Simulation summary

r2SCAN run on tetragonal YZn4Ga3 [P4/mmm] finished: reflectance (450 nm) = 58 %, reflectance (550 nm) = 56 %, reflectance (633 nm) = 50 %, reflectance (650 nm) = 48 %
r2SCAN run on TiVRu [Cmcm] finished: mean Bader basin volume (Ti) = 10.0 Å³, mean Bader basin volume (V) = 12.8 Å³, mean Bader basin volume (Ru) = 19.4 Å³
r²SCAN shifted to the HSE06 gap run on orthorhombic Pb3(B3O7)(NO3) [Pnma] finished: onset of direct absorption at 1 per μm = 4.64 eV, calculated onset above band gap = 0.15 eV, onset of direct absorption at 10 per μm = 5.34 eV, direct absorption at 589 nm = 0.00 per μm, efficiency of an ideal solar cell 0.5 μm thick by direct absorption = 0.0 %
r²SCAN+rVV10 run on monoclinic Sc5SiTe5 [C2/m] finished: interband ε2 (0.5 eV) = 3.0, interband ε2 (0.75 eV) = 3.4, interband ε2 (1 eV) = 4.9, interband ε2 (1.25 eV) = 6.5, interband ε2 (1.5 eV) = 9.4, interband ε2 (2 eV) = 10
HSE06 run on tetragonal sodium perruthenate [I41/a] finished: calculated band gap = 1.42 eV
r²SCAN+rVV10 run on orthorhombic LiPaSnS4 [Imma] finished: mean electron effective mass = 7.10 m_e
HSE06 run on C4H2Cl2O3 [P-1] finished: calculated least direct gap = 4.67 eV, calculated band gap with spin-orbit coupling = 4.65 eV
r²SCAN+U+rVV10 run on triclinic TlSn2VCl8 [P-1] finished: hole mass (at 22° from [111]) = 2.4 m_e, hole mass (at 12° from [01−1]) = 4.2 m_e, hole mass (at 17° from a) = 8.6 m_e
r2SCAN run on monoclinic La2PtSi [P21/m] finished: reflectance (450 nm) = 42 %, reflectance (550 nm) = 46 %, reflectance (633 nm) = 49 %, reflectance (650 nm) = 50 %
r2SCAN run on tetragonal LaRhPdGe2 [P4/nmm] finished: elastic constant (C11) = 197 GPa, elastic constant (C12) = 85.5 GPa, elastic constant (C13) = 105 GPa, elastic constant (C33) = 172 GPa, elastic constant (C44) = 61.6 GPa, elastic constant (C66) = 58.0 GPa
r2SCAN run on monoclinic La2HgO4 [C2/m] finished: formation energy = -2.82 eV/atom
r2SCAN run on monoclinic Cu5Au2 [C2/m] finished: resistivity times mean free path along worst axis = 8.98 ×10⁻¹⁶ Ω m²
r2SCAN run on monoclinic La2SnF8 [C2/m] finished: mean Bader charge (La) = 2.39 e, mean Bader charge (Sn) = 1.69 e, mean Bader charge (F) = -0.81 e
r2SCAN run on Zr3C2As [P63/mmc] finished: electrons per atom (filled shells, Zr 4d) = 2.8, electrons per atom (filled shells, C 2p) = 3.3, band centre from the Fermi level (filled shells, C 2p) = -2.96 eV, electrons per atom (filled shells, As 4s) = 1.5, band centre from the Fermi level (filled shells, As 4s) = -11.00 eV, electrons per atom (filled shells, As 4p) = 3.8
HSE06 run on orthorhombic AgPbUS4 [Imma] finished: calculated least direct gap = 1.20 eV
r²SCAN+SOC run on orthorhombic Ra(OH)Cl [Pnma] finished: valence spin splitting = 0.00 meV, valence spin splitting coefficient α = 0.00 eV Å, conduction spin splitting = 0.00 meV, conduction spin splitting coefficient α = 0.00 eV Å
r²SCAN+rVV10 run on Y2MnFe [R3m] finished: interband ε2 (0.5 eV) = 60, interband ε2 (0.75 eV) = 30, interband ε2 (1 eV) = 24, interband ε2 (1.25 eV) = 24, interband ε2 (1.5 eV) = 25, interband ε2 (2 eV) = 15
r2SCAN run on hexagonal HoCuIn [P-62m] finished: field gradient Vzz (In) = -6.81 ×10²¹ V/m², field gradient's asymmetry (In) = 0.13, quadrupole coupling size (In) = 127 MHz, highest NQR line (In) = 21.1 MHz
r2SCAN run on orthorhombic Ti3Pd2Cu [Cmmm] finished: mean Bader basin volume (Ti) = 11.1 Å³, mean Bader basin volume (Pd) = 20.5 Å³, mean Bader basin volume (Cu) = 15.9 Å³
r2SCAN run on Sr3Ir2In2 [Pbcm], 193Ir Mössbauer spectrum finished: isomer shift against Ir metal (Ir) = 0.66 mm/s
r²SCAN+U run on triclinic Mn2SnV3(PO4)6 [P1] finished: electrons per atom (filled shells, V 3d) = 3.0, band centre from the valence band top (filled shells, V 3d) = -3.11 eV, electrons per atom (filled shells, P 3p) = 1.0, band centre from the valence band top (filled shells, P 3p) = -6.95 eV, electrons per atom (filled shells, O 2p) = 5.1, band centre from the valence band top (filled shells, O 2p) = -4.74 eV
r2SCAN run on CsScF4 [Pmmn] finished: hole mass (along c) = 2.4 m_e, hole mass (along b) = 16 m_e, hole mass (along a) = 30 m_e
r²SCAN+U run on rhombohedral Ce2TeF4 [R-3m] finished: mean Bader charge (Ce) = 2.20 e, mean Bader charge (Te) = -1.16 e, mean Bader charge (F) = -0.81 e
r2SCAN run on orthorhombic lithium superoxide [Immm] finished: states at the Fermi level = 0.33 per eV per atom